[optB88-vdW//rev-vdW-DF2] reaction Rh(acac)(cod)* → Rh(acac)* + cod* on Rh(111) precovered with 7.6 O per nm², 1.57 nm² cell, acac: acetylacetonate, cod: 1,5-cyclooctadiene (remark: the same calculation in rev-vdW-DF2 missed its lab check on clean surfaces' barriers; the layer has a lower arrangement that the search missed; the layer rearranges into a higher form than its reference, and a lower one may exist; the search may have missed a lower arrangement of the layer; only an estimate, as no saddle converged): transition-state energy referenced to the vapor-phase reactant = -0.67 eV
[optB88-vdW//rev-vdW-DF2] decomposition of surface-bound HCOOH to surface-bound CHOH and O on Ru(10-15) with 8.9 coadsorbed CO per nm², cell cross-section 1.35 nm^2 (remark: the same calculation in rev-vdW-DF2 missed its lab check on clean surfaces' barriers; the barrier may be too high, as the path starts above the reactants' lowest state; the layer rearranges into a higher form than its reference, and a lower one may exist; the search may have missed a lower arrangement of the layer): transition-state energy referenced to the vapor-phase reactant = 0.56 eV, transition-state energy relative to that on the clean surface, both referenced to the gas phase = 1.10 eV
[RPBE//rev-vdW-DF2] reaction Ir(cod)(Cp)* → Ir(cod)* + (Cp)* on Ir(111) precovered with 1.2 (Cp) per nm², 1.61 nm² cell, cod: 1,5-cyclooctadiene (remark: any barrier to entering the layer is left out; DFT didn't follow the whole path): transition-state energy referenced to the vapor-phase reactant = 1.97 eV
[RPBE//rev-vdW-DF2] decomposition of surface-bound CH₃CH(CH₃)OH to surface-bound CH₃C(CH₃)OH and H on Mo(110) with 2.7 coadsorbed CH₂CHCH₂ per nm², cell cross-section 1.12 nm^2: transition-state energy referenced to the vapor-phase reactant = 1.74 eV, transition-state energy relative to that on the clean surface, both referenced to the gas phase = 0.77 eV